{"compound": "NbCu3", "space_group": "P4/mmm", "method": "hybrid DFT (HSE06)", "N(E) within ~0.2 eV of E_F [states/eV per atom]": 0.481, "Fermi-surface average of v_F [10⁵ m/s]": 5.518}
{"compound": "PdTi2Zn", "space_group": "I4/mmm", "method": "DFT (PBEsol)", "N(E) within ~0.2 eV of E_F [states/eV per atom]": 1.100, "Fermi-surface average of v_F [10⁵ m/s]": 3.798, "G_Hill [GPa]": 39.60, "VRH Young's modulus [GPa]": 108.7, "C11 [GPa]": 159.2, "C12 [GPa]": 124.1}
{"compound": "InIr5", "space_group": "P-62m", "method": "hybrid DFT (HSE06)", "N(E) within ~0.2 eV of E_F [states/eV per atom]": 0.564}
{"compound": "V4GaGe", "space_group": "P4/mmm", "method": "DFT (PBEsol)", "N(E) within ~0.2 eV of E_F [states/eV per atom]": 0.766, "G_Hill [GPa]": 90.30, "VRH Young's modulus [GPa]": 232.7, "C11 [GPa]": 265.0, "C12 [GPa]": 165.9, "C13 [GPa]": 120.3}
{"compound": "SiTiV", "space_group": "I4/mmm", "method": "DFT (PBEsol)", "N(E) within ~0.2 eV of E_F [states/eV per atom]": 0.831, "G_Hill [GPa]": 59.92, "VRH Young's modulus [GPa]": 159.9, "C11 [GPa]": 197.8, "C12 [GPa]": 153.3, "C13 [GPa]": 107.5}
{"compound": "MoP4TaZr2", "space_group": "Pmm2", "system": "same cell size and shape as TaNb2MoP4", "method": "hybrid DFT (HSE06)", "N(E) within ~0.2 eV of E_F [states/eV per atom]": 0.382}
{"compound": "OP2Zr2", "space_group": "C2/m", "system": "(100) plane strained biaxially by -3%", "method": "DFT (LDA)", "remark": "doubtful: the result may owe much to the strain of another method's geometry", "N(E) within ~0.2 eV of E_F [states/eV per atom]": 0.172}
{"compound": "GaB3As3P", "space_group": "P3m1", "method": "MS1", "N(E) within ~0.2 eV of E_F [states/eV per atom]": 0.091}
{"compound": "Mg2Sc2Ni", "space_group": "I4/mmm", "method": "rSCAN", "N(E) within ~0.2 eV of E_F [states/eV per atom]": 0.505}
{"compound": "Cd3Nb", "space_group": "Pm-3m", "system": "same cell size and shape as NbIr3", "method": "DFT (PBEsol)", "N(E) within ~0.2 eV of E_F [states/eV per atom]": 0.298, "Fermi-surface average of v_F [10⁵ m/s]": 6.041, "isotropically averaged Drude plasma energy [eV]": 4.689, "directionally averaged resistivity–mean free path product [10⁻¹⁶ Ω m²]": 15.18}
{"compound": "Ag2CdPbTe4", "space_group": "I-42m", "method": "SG4", "N(E) within ~0.2 eV of E_F [states/eV per atom]": 0.258}
{"compound": "NbPt4V3", "space_group": "I4/mmm", "method": "AM05", "N(E) within ~0.2 eV of E_F [states/eV per atom]": 0.697}